Computed values

Compound; Symmetry; System; Method; Remark; Surface energy [J/m²]
half-Heusler ZrCoSb; F-43m; (110) surface, 6.5 Å film; r2SCAN meta-GGA; -; 1.85
Ta4N5(001) surface; I4/m, tetragonal; 6.4 Å film; DFT (PBEsol); -; 1.64
ordered Hf0.5Zr0.5N(110) surface; P4/mmm, tetragonal; 6.8 Å film; rVV10; doubtful: it includes the strain energy of another functional's geometry; 1.63
Fe2CoPd(110) surface; P4/mmm, tetragonal; 5.8 Å film; DFT (PBE); -; 1.95
PdNiSi2; Pmn21; (100) surface, 5.1 Å film; MACE-MPA-0 (machine-learned potential); -; 1.49
WGeSi(100) surface; Cmcm, orthorhombic; 6.9 Å film; DFT (PBEsol); -; 2.20
PdNi3(100) surface; Pmmn, orthorhombic; 8.3 Å film; MEAM (force field); -; 1.49
carobbiite (potassium fluoride); -; (001) surface, 5.4 Å film; DFT (PBE); -; 0.17
TiNbSi2(100) surface; Immm, orthorhombic; 3.6 Å film; PW91; doubtful: it includes the strain energy of another functional's geometry; 1.98
ordered Hf0.5Ti0.5Ge0.5Si1.5(100) surface; C2, monoclinic; 6.5 Å film; DFT (PBEsol); -; 1.92
ordered AlP0.6Sb0.4(11-20) surface; R3m, rhombohedral; 4.1 Å film; optB88-vdW; doubtful: it includes the strain energy of another functional's geometry; 0.68
C49 zirconium disilicide(001) surface; -; 5.5 Å film; DFT (PBE); -; 1.62